formula	space group	system	method	remark	result
LiCu3TiTe4	P-43m	-	WC	-	bulk modulus B0 53 GPa
Hf3AgAu2Zn6	Immm	-	PET-OMat-S (machine-learned potential)	-	bulk modulus B0 112 GPa
LuAl	Pm-3m	-0.8% strain applied along the [001] axis	r²SCAN	without LO-TO splitting	maximum zone-center phonon frequency (no LO-TO splitting) 244 cm⁻¹
Zn2SnSiN4	I-4	-	MACE-MPA-0 (machine-learned potential)	-	formation energy per atom -0.40 eV/atom
FrLi3S2	P-3m1	-	DD-PBE0	-	calculated bandgap energy 4.92 eV
Ba2GeO4	I4/mmm	+1% uniaxial strain along [001]	HISS	-	calculated bandgap energy 5.26 eV
Hf3TiGe2	Fmm2	-	r²SCAN	-	cell volume per atom 18.5 Å³/atom
calcium peroxide	C2/c	uniaxial ε_[010] = +3%, ε⊥ = 0	r²SCAN	-	calculated bandgap energy 3.67 eV